Computed values

With RPBE ΔSCF on r²SCAN+rVV10 geometries, we obtain for a C atom (bonded to 3 H and C) of intact adsorbed EtCOOH on pristine Mo(110) (θ = 0.89 nm⁻²) (remark: not checked against measurements) a C 1s XPS chemical shift from C bound to 3 H and one C in gas-phase CH3CH2COOH, with the work function of the surface before adsorption added of -1.67 eV.
Calculations on a C atom (bonded to 2 O and C) of intact adsorbed EtCOOH on am-HfO2 with a surface OH concentration of 6.7 per nm² (θ = 0.84 nm⁻²) with HSE06 ΔSCF on r²SCAN+rVV10 geometries (remark: not checked against measurements; one small patch, and a learned potential made the glass; less sure, as electrons probably drifted into a level that the hole pulls down) yield a core-level C 1s binding-energy shift (relative to C bonded to 2 O and C in gaseous EtCOOH) of -1.00 eV.
Calculations on a C atom (in C12H14Hf; bonded to 3 H and C; one of 2 alike) of the adsorbed product of the step O-H* + O-Hf(MeCp)2(OMe)* → (O)2Hf(MeCp)2* + MeOH (earlier: Hf(MeCp)2Me(OMe) binds at O-H and loses Me as CH4) on am-SiO2 with a surface OH concentration of 4.1 per nm² (θ = 0.69 nm⁻²) with PBEsol ΔSCF on r²SCAN+rVV10 geometries (remark: not checked against measurements; one small patch, and a learned potential made the glass; the surface is metastable, as it has a lower form; the product may have lower forms) yield a core-level C 1s binding-energy shift (relative to C bonded to 3 H and C in gaseous Hf(MeCp)2Me(OMe)) of 0.15 eV.
With RPBE ΔSCF on r²SCAN+rVV10 geometries, we obtain for a C atom (bonded to 3 H and N; one of 8 alike) of intact adsorbed Hf(NMe2)4 on Ru(0001), with a full layer of H in fcc hollows (coverage 0.99 per nm²) (remark: not checked against measurements; partly dissociated, with a bond stretched by over 18%; a bond of the surface opens) a C 1s CLS (reference: C bonded to 3 H and N in gaseous Hf(NMe2)4, adsorbate-free surface WF added) of -0.64 eV.